HSE06 hybrid DFT gives C24H20N4O4 in P-1 a calculated smallest direct band-gap energy E_g,dir of 3.16 eV and a calculated energy gap including spin-orbit interaction of 3.12 eV.
r2SCAN+rVV10 predicts that KTlSnBr6 in P-31c has a potassium 3p occupation number per atom of 6.0, an occupied K 3p band centre relative to the VBM of -12.17 eV, a thallium 6s occupation number per atom of 2.0, an occupied Tl 6s band centre relative to the VBM of -3.44 eV, a thallium 6p occupation number per atom of 0.8 and a tin 5s occupation number per atom of 1.2.
r2SCAN+rVV10 predicts that Fe4SeTe3 in Imm2 has a principal component of the electric field gradient at the iron site of 4.30 ×10²¹ V/m², a quadrupole asymmetry parameter for iron of 0.88, a principal component of the electric field gradient at the selenium site of 5.00 ×10²¹ V/m² and a quadrupole asymmetry parameter for selenium of 0.48.
r2SCAN meta-GGA predicts that intermetallic HfPd2Al5 in I4/mmm has an optical dielectric constant (real part, 633 nm) of 5.1 and an imaginary part of the dielectric function at 633 nm of 28.
r2SCAN+rVV10 predicts that BiAs2S4 in P1 has an elastic constant C24 of -4.8 GPa, an elastic constant C25 of 3.2 GPa, an elastic constant C26 of -1.1 GPa, an elastic constant C34 of -6.0 GPa, an elastic constant C35 of 10.2 GPa and an elastic constant C36 of 1.3 GPa.
r2SCAN+rVV10 gives the silver scandium indium selenide Ag2ScInSe4 in I-4 a m*_DOS (electrons) of 0.32 mₑ, a N_C (300 K) of 4.5e+18 per cm³, a gap to the next-higher conduction band of 0.85 eV, an effective hole mass of 3.2 mₑ, a hole density-of-states effective mass of 6.9 mₑ and a valence band effective density of states N_v at 300 K of 4.5e+20 per cm³.
r2SCAN+rVV10 shifted to the HSE06 gap predicts that Fr2PdCl5 in P4/mmm has an index of refraction at 589 nm for light polarized perpendicular to the c-axis of 1.93 and a refractive index at 589 nm for light polarized along c of 0.53.
r2SCAN meta-GGA predicts that the cobalt silicide Co5Si in P4/mmm has an imaginary part of the interband dielectric function at 0.5 eV of 58, an imaginary part of the interband dielectric function at 0.75 eV of 54, an imaginary part of the interband dielectric function at 1 eV of 36, an imaginary part of the interband dielectric function at 1.25 eV of 30, an imaginary part of the interband dielectric function at 1.5 eV of 28 and an imaginary part of the interband dielectric function at 2 eV of 20.
r2SCAN meta-GGA predicts that intermetallic HfPd in Cmcm has a N(E_F) with SOC of 0.58 per eV per atom.
r2SCAN meta-GGA gives Y5Sn3S in P63/mcm a mean atomic volume of 26.2 Å^3/atom.
HSE06 hybrid DFT predicts that Na6ZnCl8 in Fm-3m has a calculated smallest direct band-gap energy E_g,dir of 5.89 eV and a calculated energy gap including spin-orbit interaction of 5.89 eV.
r2SCAN meta-GGA gives intermetallic CaMgAg4Zn2 in R-3m an imaginary part of the interband dielectric function at 0.5 eV of 75, an imaginary part of the interband dielectric function at 0.75 eV of 35, an imaginary part of the interband dielectric function at 1 eV of 32, an imaginary part of the interband dielectric function at 1.25 eV of 21, an imaginary part of the interband dielectric function at 1.5 eV of 17 and an imaginary part of the interband dielectric function at 2 eV of 5.1.
r2SCAN+rVV10 gives C4H14ClErO9 in C2/c a principal component of the electric field gradient at the chlorine site of 2.21 ×10²¹ V/m², a quadrupole asymmetry parameter for chlorine of 0.27, a Cl quadrupolar coupling constant C_Q (absolute value) of 4.37 MHz and a highest nuclear quadrupole resonance frequency of chlorine of 2.21 MHz.
r2SCAN meta-GGA gives intermetallic MnPt8 in I4/mmm a calculated energy gap including spin-orbit interaction of 0.00 eV.
r2SCAN+rVV10 gives C14H14Cl2N2O4 in P-1 a hole effective mass m_h* at 4° from [100] of 1.1 mₑ and an effective hole mass parallel to b of 6.0 mₑ.
r2SCAN meta-GGA predicts that Hf9InSn2 in P4/mmm has a calculated energy gap including spin-orbit interaction of 0.00 eV.
r2SCAN meta-GGA gives Sr2RhPdGa4 in Amm2 an unscreened plasma frequency of 4.29 eV, a root-mean-square Fermi velocity of 5.82 ×10⁵ m/s, a ρ·λ of 16.4 ×10⁻¹⁶ Ω m², a lowest free-carrier plasma energy of 3.38 eV, a ħω_p (max) of 4.84 eV and a resistivity × MFP along the best axis of 13.5 ×10⁻¹⁶ Ω m².
r2SCAN meta-GGA gives the rhodium palladium silicide Rh3PdSi2 in Pmc21 an optical dielectric constant (real part, 633 nm) of 0.67 and an imaginary part of the dielectric function at 633 nm of 19.
r2SCAN meta-GGA predicts that the 155Gd Mössbauer spectrum of GdS2 (gadolinium disulfide) in P21/c has a δ(Gd) relative to the SmPd3 source of 0.61 mm/s, a signed quadrupole coupling constant (QCC) of Gd of -3.32 mm/s, a principal component of the electric field gradient at the gadolinium site of -7.54 ×10²¹ V/m² and a quadrupole asymmetry parameter for gadolinium of 0.83.
r2SCAN meta-GGA predicts that the silver gold selenide AgAuSe4 in P2/c has an effective hole mass along a direction tilted 5° from the normal to the b–c plane of 0.38 mₑ, an effective mass of holes at 5° to the c-axis of 0.42 mₑ and an effective hole mass parallel to b of 0.69 mₑ.
r2SCAN+rVV10 shifted to the HSE06 gap predicts that tetragonal CsAuCl3 perovskite in I4/mmm has an index of refraction at 589 nm for light polarized perpendicular to the c-axis of 1.72 and a refractive index at 589 nm for light polarized along c of 2.04.
r2SCAN+rVV10 predicts that the sodium lead lanthanum chloride NaPb2LaCl8 in P2/m has an E_f of -1.96 eV atom⁻¹.
r2SCAN meta-GGA predicts that AsH2RbZn2 in Cmcm has an arsenic 4p occupation number per atom of 4.7, an occupied As 4p band centre relative to the VBM of -1.42 eV, a hydrogen 1s occupation number per atom of 1.5 and an occupied H 1s band centre relative to the VBM of -4.38 eV.
r2SCAN meta-GGA predicts that Y4N2Te2Se in C2/m has an yttrium 4d occupation number per atom of 1.6, an occupied Y 4d band centre relative to the VBM of -2.52 eV, a nitrogen 2p occupation number per atom of 4.1, an occupied N 2p band centre relative to the VBM of -2.04 eV, a tellurium 5s occupation number per atom of 1.7 and an occupied Te 5s band centre relative to the VBM of -10.49 eV.
r2SCAN meta-GGA gives Ba3N6P2Sr in P-3m1 a calculated band-gap energy of 0.97 eV.
r2SCAN+U+rVV10 gives FeH2C8O8F12 in P-1 an energy above the hull (EAH) of 166 meV/atom and a ρ_calc of 2.31 g/cc.
r2SCAN meta-GGA gives intermetallic PdGaAl in I4mm a Ga quadrupolar coupling constant C_Q (absolute value) of 22.3 MHz, a highest nuclear quadrupole resonance frequency of gallium of 11.1 MHz, a principal component of the electric field gradient at the aluminum site of -1.59 ×10²¹ V/m², a quadrupole asymmetry parameter for aluminum of 0.00, an Al quadrupolar coupling constant C_Q (absolute value) of 5.63 MHz and a highest nuclear quadrupole resonance frequency of aluminum of 1.69 MHz.
r2SCAN meta-GGA predicts that the 193Ir Mössbauer spectrum of intermetallic PaIrPd2 in P4/mmm has an Ir Mössbauer isomer shift with respect to iridium metal of 0.67 mm/s.
r2SCAN meta-GGA gives the scandium niobium silicide ScNb2Si2 in P4/mbm a scandium 3d occupation number per atom of 1.9, a DOS-weighted average of E − E_F over occupied Sc 3d states of -1.62 eV, a niobium 4d occupation number per atom of 4.5, a DOS-weighted average of E − E_F over occupied Nb 4d states of -2.10 eV, a silicon 3p occupation number per atom of 2.8 and a DOS-weighted average of E − E_F over occupied Si 3p states of -3.43 eV.
HSE06 hybrid DFT predicts that the calcium cerium zirconium phosphide Ca2CeZrP4 in P2/m has a calculated band-gap energy of 0.39 eV.
r2SCAN meta-GGA predicts that the chromium platinum germanide Cr2Pt9Ge in P4/mmm has a mean atomic volume of 14.9 Å^3/atom.
r2SCAN with spin–orbit coupling gives the barium calcium vanadium oxide BaCa6V4O17 in R-3m a spin-splitting energy ΔE (VB) of 0.00 meV, a VB spin-splitting coefficient α of 0.00 eV Å, a magnitude of the conduction-band spin splitting of 0.00 meV and a spin-splitting coefficient α for conduction electrons of 0.00 eV Å.